formula  symmetry  system  functional  remark  result
VZrHf<sub>2</sub>N<sub>4</sub>  Pmmm, No. 47  under an applied pressure of 3 GPa  HISS  -  net magnetic moment μ 0.27 μB per atom
Zn<sub>6</sub>NbZr  Cmmm, No. 65  ordered, space group Cmmm  HSE  -  electronic density of states near the Fermi level (within about 0.4 eV) 0.390 states/eV per atom
FeSbO4  I41md  -1.2% biaxial strain in the (001) plane  HSE03  -  net magnetic moment μ 0.00 μB per atom
Al<sub>3</sub>Co<sub>2</sub>RhHf<sub>3</sub>  P-62m, No. 189  -  r²SCAN-L  -  ΔH<sub>f</sub> -0.64 eV per atom
CsPdC2N2Br  I4/mmm  at 8 GPa  GLLB-SC  -  calculated band gap 0.72 eV
Zn<sub>2</sub>Ba<sub>2</sub>PAsO  Cm, No. 8  -  HSE  -  ΔH<sub>f</sub> -1.33 eV per atom
Ni<sub>3</sub>Ir<sub>3</sub>Mo<sub>4</sub>  P3m1, No. 156  -  r²SCAN  doubtful  mean atomic volume 14.0 Å3/atom
CsS<sub>3</sub>Cl  R3m, No. 160  -  HSE  -  calculated smallest valence-to-conduction band gap at the same k-point 2.963 eV
HfMo<sub>4</sub>SiN<sub>2</sub>  P-6m2, No. 187  -  GGA-PBEsol  -  bulk modulus K 216 GPa
TiZr<sub>3</sub>Sb<sub>2</sub>As<sub>2</sub>  P-3m1, No. 164  P3m1-type order, 5% pairs of dissimilar atoms  GGA-PBEsol  doubtful: a label or description may not fit the structure that was computed  electronic density of states near the Fermi level (within about 0.4 eV) 0.364 states/eV per atom; energy measured from that of the P3m1 ordering with an unlike-pair fraction of 20% 2.648 meV/atom
MoFe3  Cmcm  -  MACE-MPA-0 (machine-learned potential)  -  Hill-averaged shear modulus G<sub>H</sub> 69.20 GPa; E<sub>Hill</sub> 184.9 GPa; isotropic Poisson ratio (VRH) 0.336; longitudinal sound speed in the polycrystalline material 5.669 km s⁻¹; polycrystalline transverse sound velocity 2.819 km s⁻¹; Debye characteristic temperature from elastic data 405.2 K
V<sub>2</sub>Ca<sub>3</sub>O<sub>8</sub>  C2, No. 5  -  GGA-PBEsol  -  mean first-shell distance ⟨R⟩ for the Ca site 2.602 Å
InBiS2  R-3m  -  WC  -  min. optical phonon freq. at Γ (imag. as negative) 36.34 1/cm
HfTi2Pt4Sb4  Ama2  -  GGA-PBEsol  -  mean atomic volume 21.5 Å3/atom
Ag2B2SSe3  P1  P1 order with 50% unlike pairs  PET-OMat-S (machine-learned potential)  -  mean atomic volume 18.6 Å3/atom
PSF3  Pmn21  at 8 GPa  HSE06+D3  -  unit cell dimension a 5.781 Å; lattice parameter b 5.486 Å; c 4.330 Å; theoretical density 2.903 g/cm³; avg. NN distance r<sub>NN</sub> 1.592 Å; minimum first-shell distance around S 1.845 Å
Ba2SrFeO6  Fm-3m  -  LDA+U  -  calculated band gap 0.00 eV
In<sub>2</sub>PdBr<sub>4</sub>Cl<sub>2</sub>  I4/mmm, No. 139  -  HSE  -  calculated smallest valence-to-conduction band gap at the same k-point 1.049 eV
Co<sub>3</sub>N  P6<sub>3</sub>22, No. 182  (0001)-layered antiferromagnetic order  WC  -  net magnetic moment μ 0.00 μB per atom
CdI2-type HfSe<sub>2</sub>  -  -1.5% uniaxial strain parallel to [0001]  optB88-vdW  -  hole effective mass (harmonic mean over directions) 0.417 m0; strain energy per atom 0.743 meV/atom; uniaxial stress (tension positive) -0.643 GPa
AlFe<sub>3</sub>V<sub>2</sub>  P4/mmm, No. 123  -  MGGAC  -  electronic density of states near the Fermi level (within about 0.2 eV) 0.602 states/eV per atom; spin polarization near the Fermi level 65.36 %; largest atomic spin magnetic moment 1.636 μB
Pb<sub>4</sub>Ni<sub>3</sub>Pt<sub>2</sub>  P3m1, No. 156  (0001) in-plane biaxial strain of -0.75%  HSE  -  calculated band gap 0.00 eV
InGa7Se7S  P3m1  +3% biaxial strain in the (0001) plane, other dimensions held  PBEsol+D3(BJ)  -  hole effective mass (harmonic mean over directions) 0.201 m0
TiV3In2B2  P3m1  -  HSE  -  mean atomic volume 14.3 Å3/atom